Calculated properties

Crystal	Case	Functional	Remark	Result
single gas-phase pair of neutral Ni and Br atoms	lowest-energy state found, zero impact parameter, as a function of c.m. collision energy	scalar-relativistic ωB97M-V	not checked against measurements	internuclear separation at closest approach for E = 1000 eV 0.575 Å; internuclear separation at closest approach for E = 3000 eV 0.3999 Å
single gas-phase pair of neutral P and Pb atoms	lowest-energy state found, zero impact parameter, as a function of c.m. collision energy	scalar-relativistic CCSD(T)	not checked against measurements; lacks spin-orbit coupling, which matters here	internuclear separation at closest approach for E = 1 eV 1.863 Å; internuclear separation at closest approach for E = 3 eV 1.776 Å; internuclear separation at closest approach for E = 10 eV 1.602 Å; internuclear separation at closest approach for E = 30 eV 1.375 Å; internuclear separation at closest approach for E = 100 eV 1.089 Å
single gas-phase pair of neutral K and Ge atoms	lowest-energy state found, zero impact parameter, as a function of c.m. collision energy	scalar-relativistic LDA	not checked against measurements	internuclear separation at closest approach for E = 1 eV 2.071 Å; internuclear separation at closest approach for E = 3 eV 1.871 Å; internuclear separation at closest approach for E = 10 eV 1.574 Å; internuclear separation at closest approach for E = 30 eV 1.299 Å; internuclear separation at closest approach for E = 100 eV 1.005 Å; internuclear separation at closest approach for E = 300 eV 0.742 Å
single gas-phase pair of neutral Mg and In atoms	lowest-energy state found, zero impact parameter, as a function of c.m. collision energy	scalar-relativistic PBE0	not checked against measurements	internuclear separation at closest approach for E = 1000 eV 0.520 Å; internuclear separation at closest approach for E = 3000 eV 0.3496 Å
single gas-phase pair of neutral Pd and Pb atoms	lowest-energy state found, zero impact parameter, as a function of c.m. collision energy	scalar-relativistic PBE0	not checked against measurements	internuclear separation at closest approach for E = 300 eV 1.013 Å; internuclear separation at closest approach for E = 1000 eV 0.759 Å; internuclear separation at closest approach for E = 3000 eV 0.557 Å
single gas-phase pair of neutral Sb and Os atoms	lowest-energy state found, zero impact parameter, as a function of c.m. collision energy	scalar-relativistic MP2	not checked against measurements; lacks spin-orbit coupling, which matters here	internuclear separation at closest approach for E = 1 eV 1.917 Å; internuclear separation at closest approach for E = 3 eV 1.856 Å; internuclear separation at closest approach for E = 10 eV 1.714 Å; internuclear separation at closest approach for E = 30 eV 1.514 Å; internuclear separation at closest approach for E = 100 eV 1.252 Å; internuclear separation at closest approach for E = 300 eV 1.002 Å
single gas-phase pair of neutral O and Hg atoms	lowest-energy state found, zero impact parameter, as a function of c.m. collision energy	scalar-relativistic ωB97M-V	not checked against measurements	internuclear separation at closest approach for E = 1 eV 1.652 Å; internuclear separation at closest approach for E = 3 eV 1.528 Å; internuclear separation at closest approach for E = 10 eV 1.353 Å; internuclear separation at closest approach for E = 30 eV 1.160 Å; internuclear separation at closest approach for E = 100 eV 0.923 Å; internuclear separation at closest approach for E = 300 eV 0.707 Å
single gas-phase pair of neutral He and Bi atoms	lowest-energy state found, zero impact parameter, as a function of c.m. collision energy	scalar-relativistic LDA	not checked against measurements	internuclear separation at closest approach for E = 300 eV 0.499 Å; internuclear separation at closest approach for E = 1000 eV 0.3153 Å; internuclear separation at closest approach for E = 3000 eV 0.1904 Å
single gas-phase pair of neutral Ru and Pd atoms	lowest-energy state found, zero impact parameter, as a function of c.m. collision energy	scalar-relativistic ωB97M-V	not checked against measurements	internuclear separation at closest approach for E = 1000 eV 0.693 Å; internuclear separation at closest approach for E = 3000 eV 0.4945 Å
an isolated pair of neutral Zn and Ge atoms	lowest electronic state found, head-on collision, by centre-of-mass energy	scalar-relativistic Hartree-Fock	not checked against measurements	internuclear separation at closest approach for E = 1000 eV 0.569 Å; internuclear separation at closest approach for E = 3000 eV 0.3962 Å
an isolated pair of neutral Ta and Ir atoms	lowest electronic state found, head-on collision, by centre-of-mass energy	scalar-relativistic Hartree-Fock	not checked against measurements; lacks spin-orbit coupling, which matters here	internuclear separation at closest approach for E = 1 eV 1.970 Å; internuclear separation at closest approach for E = 3 eV 1.825 Å; internuclear separation at closest approach for E = 10 eV 1.638 Å; internuclear separation at closest approach for E = 30 eV 1.442 Å; internuclear separation at closest approach for E = 100 eV 1.205 Å
an isolated pair of neutral Ne and Ru atoms	lowest electronic state found, head-on collision, by centre-of-mass energy	scalar-relativistic ωB97M-V	not checked against measurements	internuclear separation at closest approach for E = 1 eV 2.048 Å; internuclear separation at closest approach for E = 3 eV 1.740 Å; internuclear separation at closest approach for E = 10 eV 1.446 Å; internuclear separation at closest approach for E = 30 eV 1.191 Å; internuclear separation at closest approach for E = 100 eV 0.914 Å; internuclear separation at closest approach for E = 300 eV 0.682 Å
an isolated pair of neutral Cr and Hf atoms	lowest electronic state found, head-on collision, by centre-of-mass energy	scalar-relativistic MP2	not checked against measurements	internuclear separation at closest approach for E = 300 eV 0.827 Å; internuclear separation at closest approach for E = 1000 eV 0.622 Å; internuclear separation at closest approach for E = 3000 eV 0.4494 Å
single gas-phase pair of neutral He and Lu atoms	lowest-energy state found, zero impact parameter, as a function of c.m. collision energy	scalar-relativistic CCSD(T)	not checked against measurements	internuclear separation at closest approach for E = 3000 eV 0.181 Å
single gas-phase pair of neutral Zn and Ru atoms	lowest-energy state found, zero impact parameter, as a function of c.m. collision energy	scalar-relativistic r2SCAN	not checked against measurements	internuclear separation at closest approach for E = 1000 eV 0.611 Å; internuclear separation at closest approach for E = 3000 eV 0.4385 Å
single gas-phase pair of neutral H and Ta atoms	lowest-energy state found, zero impact parameter, as a function of c.m. collision energy	scalar-relativistic MP2	not checked against measurements; lacks spin-orbit coupling, which matters here	internuclear separation at closest approach for E = 1 eV 1.220 Å; internuclear separation at closest approach for E = 3 eV 1.132 Å; internuclear separation at closest approach for E = 10 eV 0.962 Å; internuclear separation at closest approach for E = 30 eV 0.760 Å; internuclear separation at closest approach for E = 100 eV 0.541 Å
an isolated pair of neutral Fe and Ru atoms	lowest electronic state found, head-on collision, by centre-of-mass energy	scalar-relativistic PBE0	not checked against measurements	internuclear separation at closest approach for E = 1 eV 1.704 Å; internuclear separation at closest approach for E = 3 eV 1.587 Å; internuclear separation at closest approach for E = 10 eV 1.405 Å; internuclear separation at closest approach for E = 30 eV 1.223 Å; internuclear separation at closest approach for E = 100 eV 1.004 Å; internuclear separation at closest approach for E = 300 eV 0.799 Å
single gas-phase pair of neutral B and Hg atoms	lowest-energy state found, zero impact parameter, as a function of c.m. collision energy	scalar-relativistic ωB97M-V	not checked against measurements	internuclear separation at closest approach for E = 1000 eV 0.4311 Å; internuclear separation at closest approach for E = 3000 eV 0.2817 Å
single gas-phase pair of neutral Tc and Hf atoms	lowest-energy state found, zero impact parameter, as a function of c.m. collision energy	scalar-relativistic MP2	not checked against measurements; lacks spin-orbit coupling, which matters here; less sure, as one determinant describes the pair poorly; far from CCSD(T), as second order isn't enough	internuclear separation at closest approach for E = 1 eV 1.586 Å; internuclear separation at closest approach for E = 3 eV 1.552 Å; internuclear separation at closest approach for E = 10 eV 1.471 Å; internuclear separation at closest approach for E = 30 eV 1.334 Å
single gas-phase pair of neutral P and Hf atoms	lowest-energy state found, zero impact parameter, as a function of c.m. collision energy	scalar-relativistic CCSD(T)	not checked against measurements; lacks spin-orbit coupling, which matters here	internuclear separation at closest approach for E = 1 eV 1.746 Å; internuclear separation at closest approach for E = 3 eV 1.681 Å; internuclear separation at closest approach for E = 10 eV 1.529 Å; internuclear separation at closest approach for E = 100 eV 1.042 Å; internuclear separation at closest approach for E = 300 eV 0.802 Å
an isolated pair of neutral S and V atoms	lowest electronic state found, head-on collision, by centre-of-mass energy	scalar-relativistic ωB97M-V	not checked against measurements	internuclear separation at closest approach for E = 1000 eV 0.4602 Å; internuclear separation at closest approach for E = 3000 eV 0.3018 Å
single gas-phase pair of neutral Ar and Sn atoms	lowest-energy state found, zero impact parameter, as a function of c.m. collision energy	scalar-relativistic r2SCAN	not checked against measurements	internuclear separation at closest approach for E = 1 eV 2.304 Å; internuclear separation at closest approach for E = 3 eV 2.036 Å; internuclear separation at closest approach for E = 10 eV 1.724 Å; internuclear separation at closest approach for E = 30 eV 1.434 Å; internuclear separation at closest approach for E = 100 eV 1.109 Å; internuclear separation at closest approach for E = 300 eV 0.833 Å
free pair of neutral beryllium atoms	lowest-energy state found, zero impact parameter, as a function of c.m. collision energy	scalar-relativistic MP2	not checked against measurements	internuclear separation at closest approach for E = 1000 eV 0.1267 Å; internuclear separation at closest approach for E = 3000 eV 0.0567 Å
single gas-phase pair of neutral He and Sb atoms	lowest-energy state found, zero impact parameter, as a function of c.m. collision energy	scalar-relativistic CCSD(T)	not checked against measurements	internuclear separation at closest approach for E = 1000 eV 0.2855 Å; internuclear separation at closest approach for E = 3000 eV 0.1624 Å
single gas-phase pair of neutral I and Re atoms	lowest-energy state found, zero impact parameter, as a function of c.m. collision energy	scalar-relativistic LDA	not checked against measurements	internuclear separation at closest approach for E = 300 eV 1.008 Å; internuclear separation at closest approach for E = 1000 eV 0.754 Å; internuclear separation at closest approach for E = 3000 eV 0.556 Å
single gas-phase pair of neutral As and Ir atoms	lowest-energy state found, zero impact parameter, as a function of c.m. collision energy	scalar-relativistic ωB97M-V	not checked against measurements; lacks spin-orbit coupling, which matters here	internuclear separation at closest approach for E = 1 eV 1.722 Å; internuclear separation at closest approach for E = 3 eV 1.668 Å; internuclear separation at closest approach for E = 10 eV 1.548 Å; internuclear separation at closest approach for E = 30 eV 1.376 Å; internuclear separation at closest approach for E = 100 eV 1.143 Å; internuclear separation at closest approach for E = 300 eV 0.912 Å
single gas-phase pair of neutral Ag and Pt atoms	lowest-energy state found, zero impact parameter, as a function of c.m. collision energy	scalar-relativistic Hartree-Fock	not checked against measurements; lacks spin-orbit coupling, which matters here	internuclear separation at closest approach for E = 1 eV 2.165 Å; internuclear separation at closest approach for E = 3 eV 2.018 Å; internuclear separation at closest approach for E = 10 eV 1.781 Å; internuclear separation at closest approach for E = 30 eV 1.529 Å; internuclear separation at closest approach for E = 100 eV 1.239 Å
an isolated pair of neutral F and Zr atoms	lowest electronic state found, head-on collision, by centre-of-mass energy	scalar-relativistic PBE0	not checked against measurements	internuclear separation at closest approach for E = 1000 eV 0.4493 Å; internuclear separation at closest approach for E = 3000 eV 0.2937 Å
single gas-phase pair of neutral Mg and Ba atoms	lowest-energy state found, zero impact parameter, as a function of c.m. collision energy	scalar-relativistic PBE0	not checked against measurements	internuclear separation at closest approach for E = 1000 eV 0.540 Å; internuclear separation at closest approach for E = 3000 eV 0.3621 Å
single gas-phase pair of neutral Co and Cd atoms	lowest-energy state found, zero impact parameter, as a function of c.m. collision energy	scalar-relativistic MP2	not checked against measurements; less sure, as one determinant describes the pair poorly	internuclear separation at closest approach for E = 30 eV 1.373 Å
single gas-phase pair of neutral Kr and Sn atoms	lowest-energy state found, zero impact parameter, as a function of c.m. collision energy	scalar-relativistic ωB97M-V	not checked against measurements	internuclear separation at closest approach for E = 1000 eV 0.681 Å; internuclear separation at closest approach for E = 3000 eV 0.4784 Å
an isolated pair of neutral Cr and Te atoms	lowest electronic state found, head-on collision, by centre-of-mass energy	scalar-relativistic Hartree-Fock	not checked against measurements	internuclear separation at closest approach for E = 1000 eV 0.616 Å; internuclear separation at closest approach for E = 3000 eV 0.4362 Å